Calculated properties

niobium monoxide (110) (niobium monoxide structure)/copper(001) interface by r²SCAN+rVV10 => work of separation 2.66 J/m², work of adhesion (at most twice the metal's surface energy) 2.66 J/m², contact angle 71 degrees, spacing 1.91 Å
zirconia(101) (tetragonal zirconia structure)/nickel(001) interface by r²SCAN+rVV10 => spacing 1.56 Å
gallium arsenide/In0.4375Al0.5625As0.125P0.875 grown on GaAs(001) by HSE06+SOC => electron barrier from the first layer into the second 0.133 eV, hole barrier from the first layer into the second 0.673 eV, computed first layer's gap 1.304 eV, computed second layer's gap 2.110 eV
6H-SiC(000-1) with a rhodium ditelluride overlayer by r2SCAN => interface energy 0.88 J/m²
Fm-3m Co(110) on F-43m ScNiSb(110) by r²SCAN+rVV10 (remark: this method failed a lab check: work of separation) => work of separation 3.09 J/m²
hexagonal molybdenum ditelluride (0001) with a lanthanum yttrium oxide (110) overlayer by r²SCAN+rVV10 with HSE06 band edges => valence offset (film less substrate) -1.04 eV, conduction offset (film less substrate) 4.11 eV
a-Zn0.7Sc0.3O1.15/4H-SiC by r2SCAN (remark: a learned potential made the glass) => insulator density 4.832 g/cm³, insulator's optical permittivity 4.061
BaHfN2(001) with a barium zirconate (100) overlayer by r²SCAN+rVV10 with HSE06 band edges => valence offset (film less substrate) -1.55 eV, conduction offset (film less substrate) 0.98 eV